First-principles data

According to HSE06, IrBaAgH6 (F-43m) has a calculated smallest direct gap of 4.564 eV.

According to vdW-DF2, InPd5P (P4/mmm) has a volume of 17.6 Å³/atom.

According to r2SCAN, cubic Pt3Zr (+1.5% biaxial strain in the (001) plane) has a density of states within about 0.2 eV of the Fermi level of 0.139 states/eV per atom, an energy relative to the unstrained cell of 7.729 meV/atom and a mean in-plane stress, positive in tension of 4.933 GPa.

According to r2SCAN, Bi2In2S5O (P1) has a static permittivity of 39.9.